DFT results

r2SCAN+U predicts that Bi1 Co1 Mg30 O32 [No. 123] has an electron effective mass mn* (density of states) of 0.46 m_0, an electron effective density of states (Nc) at 300 K of 7.8e+18 cm^-3, an energy separation to the next conduction band of the same spin of 0.56 eV, an energy offset to the CBM of the other spin channel of 0.02 eV, a hole DOS mass mdh of 25 m_0 and a Nv at 300 K of 3.2e+21 cm^-3. r2SCAN+U predicts that chromium orthovanadate (CrVO4) [No. 4] has an electron effective mass mn* (density of states) of 2.9 m_0, an electron effective density of states (Nc) at 300 K of 1.2e+20 cm^-3, an energy separation to the next conduction band of the same spin of 0.09 eV, an energy offset to the CBM of the other spin channel of 0.19 eV, a hole eff. mass of 3.2 m_0 and a hole DOS mass mdh of 2.2 m_0. r2SCAN+U predicts that Cl1 Mn1 O4 Tc1 [No. 12] has an electron effective mass mn* (density of states) of 6.4 m_0, an electron effective density of states (Nc) at 300 K of 4e+20 cm^-3, an energy separation to the next conduction band of the same spin of 0.02 eV, a hole eff. mass of 8.5 m_0, a hole DOS mass mdh of 7.6 m_0 and a Nv at 300 K of 5.2e+20 cm^-3. r²SCAN gives Hg1 O6 Pb2 S1 [No. 5] an electron effective mass mn* (density of states) of 0.99 m_0, an electron effective density of states (Nc) at 300 K of 2.5e+19 cm^-3, an E_CB2 − E_CB1 of 1.23 eV, a hole eff. mass of 1.6 m_0, a hole DOS mass mdh of 3.5 m_0 and a Nv at 300 K of 1.6e+20 cm^-3.